Compound	System	Functional	Remark	Indium-115 quadrupolar coupling C_Q [MHz]
a-InGaZnO$_{4}$ at a low density of 4.75 g/cm³	In atom (bonded to 4 O and 1 H; to 5 O without the defect; 2.15 Å from the defect) at an O vacancy holding one H (charge +1; as H on metal; the missing O was bonded to 2 In and 1 Ga; nearest metals Ga at 1.8 Å, In at 2.3 Å, In at 2.7 Å, Zn at 3.2 Å and In at 3.5 Å)	HSE06 on r2SCAN geometries	such values missed their lab check, which had only other elements; a learned potential made the glass	525